Simulation summary

Compound, Symmetry, System, Functional, Remark, Calculated band gap [eV], experiment
Pt2Cu, Pnma, "(001) surface, 4.1 Å film", HSE, -, 0.00, -
Ni6MnFe5 intermetallic, Cm, -, GGA-PBEsol, -, 0.00, -
calcium silver antimonide CaAgSb, Pnma, "(010) slab, 6.8 Å thick", HSE, -, 0.87, -
Sr2Ag2Ga, C2/c, -, HISS, -, 0.00, -
Hf2CN4, P-3m1, "(11-20) slab, 7.0 Å thick", HSE, -, 3.11, -
titanium nitride TiN, P-62m, -, PBEsol+DMFT, -, 0.00, "TiN (phase not stated): band gap 0 eV (metallic, no gap)"
SrTaNO2, I4cm, -, HSE, -, 2.78, SrTaNO2 (I4/mcm): band gap 2.1 eV
tin tantalum oxide SnTaO3, C2, "(100) slab, 5.2 Å thick", HSE12, -, 1.94, -
Sc3CuAl2 intermetallic, P4/mmm, -, HSE, -, 0.00, -
Cd2OS, Cmc2_1, "(110) slab, 3.5 Å thick", HSE, -, 3.00, -
Sc4Rh2CoPd, R-3m, "(10-10) surface, 3.9 Å film", HSE, -, 0.00, -
Mg4ZnSn3, P4/mmm, "(110) surface, 9.1 Å film", HISS, -, 0.00, -
CuAlSe2, R3m, -, HSE, doubtful, 0.22, "CuAlSe2 (chalcopyrite, I-42d): band gap 2.7 eV (direct)"
Pd2Sn3 intermetallic, P6_3/mmc, -, WC, -, 0.00, -
CoPd2 intermetallic, C2/m, "(001) slab, 11.9 Å thick", PBEsol+DMFT, -, 0.00, -
ordered In0.5Al0.5Se, C2/c, "(001) slab, 22.1 Å thick", HSE, -, 1.22, -